{"formula": "Pd2PtSe (001) surface", "sg": "Cmcm", "case": "slab: large", "xc": "DFT (r2SCAN)", "adsorption energy of O by r2SCAN [eV]": 1.43, "adsorption energy of OH by r2SCAN [eV]": 0.54, "adsorption energy of O less that of OH by r2SCAN [eV]": 0.89}
{"formula": "Co15Ge2Si3 (1110) surface", "sg": "I4/mmm", "xc": "DFT (r2SCAN)", "adsorption energy of O by r2SCAN [eV]": -0.12}
{"formula": "Ni12Au2HgSn5 (010) surface", "sg": "Fmm2", "xc": "DFT (r2SCAN)", "adsorption energy of O by r2SCAN [eV]": 2.43, "adsorption energy of OOH by r2SCAN [eV]": 4.17, "adsorption energy of O less that of OOH by r2SCAN [eV]": -1.74}
{"formula": "Hf3Zr2TaC4N2 (001) surface", "sg": "Pmma", "case": "slab: large", "xc": "DFT (r2SCAN)", "adsorption energy of O by r2SCAN [eV]": -0.64}
{"formula": "Fe5Al4Si (105) surface", "sg": "P4/mmm", "xc": "DFT (r2SCAN)", "adsorption energy of O by r2SCAN [eV]": -1.03, "adsorption energy of N by r2SCAN [eV]": -0.49, "adsorption energy of N less that of O by r2SCAN [eV]": 0.54}
{"formula": "Ni3Pd (001) surface", "sg": "P2/m", "case": "slab: large", "xc": "DFT (r2SCAN)", "adsorption energy of O by r2SCAN [eV]": 0.76}
{"formula": "Rh2CoGe (110) surface", "sg": "Fm-3m", "case": "slab: large", "xc": "DFT (r2SCAN)", "adsorption energy of O by r2SCAN [eV]": 0.57}
{"formula": "Pt2FeAl (111) surface", "sg": "P4/mmm", "xc": "DFT (r2SCAN)", "adsorption energy of O by r2SCAN [eV]": -0.30, "adsorption energy of C by r2SCAN [eV]": 3.27, "adsorption energy of C less that of O by r2SCAN [eV]": 3.56}
{"formula": "Cu4Te5S", "sg": "Pmmn", "case": "slab: large", "xc": "DFT (r2SCAN)", "adsorption energy of O by r2SCAN [eV]": 1.60, "adsorption energy of OH by r2SCAN [eV]": 0.60, "adsorption energy of O less that of OH by r2SCAN [eV]": 1.00}
{"formula": "Nd2Ru5B4 (010) surface", "sg": "Fmmm", "xc": "DFT (r2SCAN)", "adsorption energy of O by r2SCAN [eV]": -2.32, "adsorption energy of N by r2SCAN [eV]": -1.72, "adsorption energy of N less that of O by r2SCAN [eV]": 0.60}
{"formula": "Pd3Se (112) surface", "sg": "Cmcm", "case": "slab: large", "xc": "DFT (r2SCAN)", "adsorption energy of O by r2SCAN [eV]": 1.90, "adsorption energy of OOH by r2SCAN [eV]": 3.87, "adsorption energy of O less that of OOH by r2SCAN [eV]": -1.97}
{"formula": "Cu6BN", "sg": "P-3m1", "case": "(0001) surface, slab: large", "xc": "DFT (r2SCAN)", "adsorption energy of O by r2SCAN [eV]": 2.80}
{"formula": "Fe3PdB2 (001) surface", "sg": "P-1", "xc": "DFT (r2SCAN)", "adsorption energy of O by r2SCAN [eV]": -0.37}
{"formula": "Mn3Fe3OsN7 (21-31) surface", "sg": "R3", "case": "slab: large", "xc": "DFT (r2SCAN)", "adsorption energy of O by r2SCAN [eV]": 0.18}
{"formula": "Co3Ir (100) surface", "sg": "Amm2", "case": "slab: large", "xc": "DFT (r2SCAN)", "adsorption energy of O by r2SCAN [eV]": 0.18}
{"formula": "V2Ag6C", "sg": "P-3m1", "case": "(0001) surface, slab: large", "xc": "DFT (r2SCAN)", "adsorption energy of O by r2SCAN [eV]": 1.89}
{"formula": "Sc2HgB3 (0001) surface", "sg": "R-3m", "case": "slab: large", "xc": "DFT (r2SCAN)", "adsorption energy of O by r2SCAN [eV]": 1.61}
{"formula": "Ta7Ni18Pd3 (001) surface", "sg": "P2_1/m", "xc": "DFT (r2SCAN)", "adsorption energy of O by r2SCAN [eV]": -0.70}
{"formula": "Na2BiCu4O8 (101) surface", "sg": "Ibam", "case": "slab: large", "xc": "DFT (r2SCAN)", "adsorption energy of O by r2SCAN [eV]": 3.17, "adsorption energy of OOH by r2SCAN [eV]": 3.78, "adsorption energy of O less that of OOH by r2SCAN [eV]": -0.60}
{"formula": "TiPd4In3 (001) surface", "sg": "Pmmn", "case": "slab: large", "xc": "DFT (r2SCAN)", "adsorption energy of O by r2SCAN [eV]": 1.23, "adsorption energy of CO by r2SCAN [eV]": -0.62, "adsorption energy of O less that of CO by r2SCAN [eV]": 1.85}
{"formula": "CaCu3Al4O12 (110) surface", "sg": "Im-3", "case": "slab: large", "xc": "DFT (r2SCAN)", "adsorption energy of O by r2SCAN [eV]": 2.27, "adsorption energy of OOH by r2SCAN [eV]": 3.74, "adsorption energy of O less that of OOH by r2SCAN [eV]": -1.47}
{"formula": "Co5Ga (11-2) surface", "sg": "C2/m", "xc": "DFT (r2SCAN)", "adsorption energy of O by r2SCAN [eV]": -0.33}
{"formula": "GeIrO4 (010) surface", "sg": "Cmmm", "case": "slab: large", "xc": "DFT (r2SCAN)", "adsorption energy of O by r2SCAN [eV]": 2.64, "adsorption energy of OOH by r2SCAN [eV]": 3.30, "adsorption energy of O less that of OOH by r2SCAN [eV]": -0.66}
{"formula": "Co5NiGeSi (122) surface", "sg": "Pmmn", "case": "slab: large", "xc": "DFT (r2SCAN)", "adsorption energy of O by r2SCAN [eV]": -0.30}
{"formula": "PdPtAu (0001) surface", "sg": "P-3m1", "case": "slab: large", "xc": "DFT (r2SCAN)", "adsorption energy of O by r2SCAN [eV]": 2.91, "adsorption energy of OOH by r2SCAN [eV]": 4.67, "adsorption energy of O less that of OOH by r2SCAN [eV]": -1.76}
{"formula": "NiCu2Ag3Al2 (001) surface", "sg": "P4/nmm", "case": "slab: large", "xc": "DFT (r2SCAN)", "adsorption energy of O by r2SCAN [eV]": 1.52}
{"formula": "Co2PdPt", "sg": "P4/mmm", "case": "(111) surface, slab: large", "xc": "DFT (r2SCAN)", "adsorption energy of O by r2SCAN [eV]": 0.03}
{"formula": "Sc2GeSe (10-14) surface", "sg": "R-3m", "case": "slab: large", "xc": "DFT (r2SCAN)", "adsorption energy of O by r2SCAN [eV]": -0.87}
{"formula": "Ni2Au3Zn2Ga (001) surface", "sg": "P4/mmm", "case": "slab: large", "xc": "DFT (r2SCAN)", "adsorption energy of O by r2SCAN [eV]": 2.03}
{"formula": "η2-CuAl", "sg": "C2/m", "xc": "DFT (r2SCAN)", "remark": "−1.47 eV and −2.00 eV on other faces", "adsorption energy of O by r2SCAN [eV]": -1.88}
{"formula": "PdAs2 (100) surface", "sg": "Pa-3", "case": "slab: large", "xc": "DFT (r2SCAN)", "adsorption energy of O by r2SCAN [eV]": 1.25, "adsorption energy of CO by r2SCAN [eV]": -0.61, "adsorption energy of O less that of CO by r2SCAN [eV]": 1.86}
{"formula": "Pd2Pt4Au3", "sg": "Immm", "case": "(001) surface, slab: large", "xc": "DFT (r2SCAN)", "adsorption energy of O by r2SCAN [eV]": 2.55, "adsorption energy of OOH by r2SCAN [eV]": 4.28, "adsorption energy of O less that of OOH by r2SCAN [eV]": -1.73}